First-principles data

1. beta-trisilicon tetranitride [P63/m], Au dopant on a Si site, charge +1, spin 1, about C1 symmetry, nucleus: N with 2 Si at 1.76 to 1.77 Å and 1 Au at 1.94 Å, with the most spin: r2SCAN on HSE06 geometries (remark: in a test radical the isotropic part was over 25% off the all-electron value) isotropic hyperfine parameter A_iso of ¹⁴N 22.5 MHz, nitrogen-14 anisotropic hyperfine parameter (A∥ − a)/2 11.6 MHz
2. gallium mononitride, Cr dopant on a Ga site, charge +1, spin 1, about C3v symmetry, nucleus: N with 4 Ga at 1.94 to 1.95 Å, 3.75 Å from the atom with the most spin, mean of 6 alike: r2SCAN on HSE06 geometries (remark: in a test radical the isotropic part was over 25% off the all-electron value) isotropic hyperfine parameter A_iso of ¹⁴N 0.56 MHz, nitrogen-14 anisotropic hyperfine parameter (A∥ − a)/2 0.12 MHz